PBEsol predicts that Cu3LiNi3Sn in #38 has a density of states within about 0.2 eV of the Fermi energy of 0.493 states/eV per atom.
r²SCAN gives C2N3Nb4V in #187 (uniaxial strain ε = -2.25% along [11-20]) a density of states within about 0.2 eV of the Fermi energy of 0.488 states/eV per atom, a strain energy per atom of 7.893 meV per atom and a uniaxial tensile stress (negative in compression) of -10.43 GPa.
PBE predicts that Mg6Zn2CN in P4/mmm (+1.6% biaxial strain in the (100) plane, other dimensions held) has a density of states within about 0.2 eV of the Fermi energy of 0.332 states/eV per atom, a strain energy per atom of 3.799 meV per atom and a mean in-plane stress σ∥ (positive = tensile) of 2.259 GPa.
WC predicts that PtCo2Si6 in Immm has a density of states within about 0.2 eV of the Fermi energy of 0.300 states/eV per atom.
rSCAN predicts that GaBSb2 in P-6m2 (remark: doubtful) has a density of states within about 0.2 eV of the Fermi energy of 0.115 states/eV per atom.
revPBE predicts that Au in Fm-3m (at 4 GPa) has a density of states within about 0.2 eV of the Fermi energy of 0.277 states/eV per atom and a mean Fermi velocity ⟨vF⟩ of 13.62 10⁵ m/s.
LDA (VWN) gives body-centered cubic Pt (remark: doubtful) a density of states within about 0.2 eV of the Fermi energy of 1.001 states/eV per atom.
PBE predicts that B4ScV in #47 has a density of states within about 0.2 eV of the Fermi energy of 0.204 states/eV per atom.
PBEsol predicts that InN in #187 has a density of states within about 0.2 eV of the Fermi energy of 0.171 states/eV per atom, a mean Fermi velocity ⟨vF⟩ of 4.083 10⁵ m/s and an E − EWZ of 535.9 meV per atom.
r2SCAN+rVV10 predicts that CoFeLi2P2 in #115 (under biaxial strain of -1% in the (001) plane) (remark: doubtful: the average over energy may be far from the value at the Fermi level itself, and can even change the other way) has a density of states within about 0.2 eV of the Fermi energy of 0.221 states/eV per atom.
rSCAN predicts that tetragonal RhTi has a density of states within about 0.2 eV of the Fermi energy of 1.114 states/eV per atom and a mean Fermi velocity ⟨vF⟩ of 3.765 10⁵ m/s.
PBEsol gives ordered Hf0.5Ti0.5Si in #11 (under biaxial strain of -1.2% in the (001) plane) a density of states within about 0.2 eV of the Fermi energy of 0.275 states/eV per atom, a strain energy per atom of 4.371 meV per atom and a mean in-plane stress σ∥ (positive = tensile) of -3.571 GPa.